Computed values

Compound	Symmetry	System	Functional	E$_{hull}$ after complete Na extraction [meV per atom]
Na$_{2}$NiTiO$_{4}$	Pmma	element: Na	r2SCAN+U	224
NaMn2AsO6	R3	element: Na	r2SCAN	78
tetragonal Na$_{2}$CoP$_{2}$O$_{7}$	-	element: Na	r2SCAN	226